DFT results

Crystal & System & Theory & Remark & E$_{removal}$ (easiest site found, any ligands from the surface) [eV] \\
\hline
H-terminated Si(110) (one H per top Si atom) with 1.6 HCl per nm² adsorbed & removal of one surface atom as SiCl2(g), 1.25 nm² supercell & rev-vdW-DF2//r²SCAN+rVV10 & not checked against measurements; a rebuilt layer, which a real surface needn't reach; an upper bound & 1.66 \\